First-principles data

formula & symmetry & method & computed least direct gap [eV] & density [g/cm³] & energy above competing phases [meV/atom] \\
\hline
tetragonal AuAgI₂ & P4₂/m & hybrid DFT (HSE06) & 3.96 & 5.51 & 18 \\